Calculated properties

When cubic ordered Mg$_{0.25}$Zn$_{0.75}$S [#215] is calculated with r2SCAN+rVV10, the atomic volume is 20 A^3/atom.
We ran PBEsol on tetragonal HgZn$_{10}$Tl [#141] and found that its atomic volume is 16 A^3/atom.
When tetragonal HgP$_{2}$ [#98] is calculated with r2SCAN+rVV10, the atomic volume is 22 A^3/atom.
When trigonal ordered In$_{0.5}$Al$_{0.5}$TeI$_{0.5}$Br$_{0.5}$ [#156] is calculated with r2SCAN+rVV10, the atomic volume is 36 A^3/atom.
When rhombohedral ScMo$_{6}$As$_{2}$Se$_{6}$ [#148] is calculated with r²SCAN, the atomic volume is 20 A^3/atom.
We ran HSE06 on tetragonal Cs$_{2}$RbTlCu$_{4}$Ge$_{4}$Se$_{12}$ [#103] and found that its atomic volume is 31 A^3/atom.
When rhombohedral Na$_{4}$Zn$_{3}$V$_{3}$O$_{12}$Cl [#161] is calculated with r²SCAN, the atomic volume is 15 A^3/atom.
When rhombohedral Be$_{3}$TeO$_{6}$ [#148] is calculated with r²SCAN, the atomic volume is 11 A^3/atom.